BiSbTe$_{2}$Se$_{2}$ (Cm, #8), temperature: 600, bands: hse06, carriers: electrons, doping: 19 by AMSET without the carriers' screening of phonons (r²SCAN's bands fitted to HSE06's, with spin-orbit coupling) => AMSET electron drift mobility at T = 600 K 47 cm² V⁻¹ s⁻¹, AMSET electron mobility along the second-best axis at 600 K 45 cm² V⁻¹ s⁻¹, relative contribution of polar optical phonons to electron scattering in the pure crystal at 600 K 90 %, inverse electron lifetime due to polar phonons in the impurity-free crystal at 600 K 109.3 per ps, electron mobility at n = 10¹⁹ cm⁻³ and 600 K (AMSET) 42 cm² V⁻¹ s⁻¹, electrical conductivity at an electron concentration of 10¹⁹ cm⁻³ and 600 K (AMSET) 68 S/cm
Li6SrBi2Te (R3m), temperature: 600, bands: hse06, carriers: electrons, doping: 19 by AMSET without the carriers' screening of phonons (r²SCAN's bands fitted to HSE06's, with spin-orbit coupling) => AMSET electron drift mobility at T = 600 K 14 cm² V⁻¹ s⁻¹, AMSET electron mobility along the second-best axis at 600 K 20 cm² V⁻¹ s⁻¹, relative contribution of polar optical phonons to electron scattering in the pure crystal at 600 K 93 %, inverse electron lifetime due to polar phonons in the impurity-free crystal at 600 K 202.8 per ps, electron mobility at n = 10¹⁹ cm⁻³ and 600 K (AMSET) 13 cm² V⁻¹ s⁻¹, electrical conductivity at an electron concentration of 10¹⁹ cm⁻³ and 600 K (AMSET) 22 S/cm